TiMn$_{4}$Ga in C2/m, #12 by r²SCAN → volume 14.6 Å^3/atom
NiGeTaO6 in P42nm by r²SCAN+U → ab-plane hole mass 2.0 mₑ, m$_{h}$* along c 1.9 mₑ
YAu4Zn2 in I4/mmm by r²SCAN → occupation n_4d per Y atom 2.3, Y 4d-band center vs. E$_{F}$ (occupied states) -3.13 eV, occupation n_5d per Au atom 9.7, Au 5d-band center vs. E$_{F}$ (occupied states) -4.96 eV, occupation n_3d per Zn atom 10, Zn 3d-band center vs. E$_{F}$ (occupied states) -7.68 eV
MgZrPt$_{6}$ in P4/mmm, #123 by r²SCAN → shortest Mg–Pt bond length 2.79 Å, nearest-neighbour Pt–Pt distance 2.79 Å, shortest Zr–Pt bond length 2.82 Å